Computed values

- orthorhombic TiPd2 [Immm, #71], neutral palladium vacancy: r2SCAN with the RPA's correction energy of a vacancy of Pd with the RPA's correction 2.10 eV